With HSE06, we obtain for orthorhombic Y2TiO5 (Pnma) a calculated Eg^dir of 5.39 eV, a calculated SOC-corrected band gap of 5.25 eV, a volumetric mass density of 4.76 g/cm3 and an E_hull (compound itself excluded from the hull) of -29 meV atom⁻¹.
Calculations on A15 Ti3Ir (Pm-3n) with r²SCAN (remark: the magnetic order is undecided) yield a magnetization M of 0.1 μ_B/atom.
Calculations on gallium-site palladium (PdGa) in beta-gallia with the study of a defect (r²SCAN, along one configuration coordinate) yield a FWHM of the defect emission band at 300 K of 0.65 eV and a defect electron-phonon coupling strength (Huang-Rhys S) of 18.3.
With r²SCAN+rVV10, we obtain for Ca3OSi (#62) a heat of formation of -1.7 eV per atom.
Calculations on the (10-11) surface of GaInO3 II with r²SCAN+rVV10 yield a surface energy per unit area of 1.6 J/m^2.
With DD-RSH-CAM with spin-orbit coupling, we obtain for CdZn4Te5 (cadmium zinc telluride) (#82) a calculated band-gap energy of 2.2 eV.
Calculations on the (10-12) surface of C40 tantalum disilicide (#181) with r²SCAN yield a vacuum work function of 4.9 eV. Measurements on TaSi2 (P6222) find a work function of 4.71 eV (298 K).
With r²SCAN+rVV10, against HSE06's band edges, we obtain for selenium-site arsenic (AsSe) in AgAlGeSe4 (#82) a depth ΔE of the deepest defect level from the closer of Ec and Ev of 1.18 eV, a donor transition level below the conduction band minimum of 2.00 eV and an EA − EV of the dopant of 1.18 eV.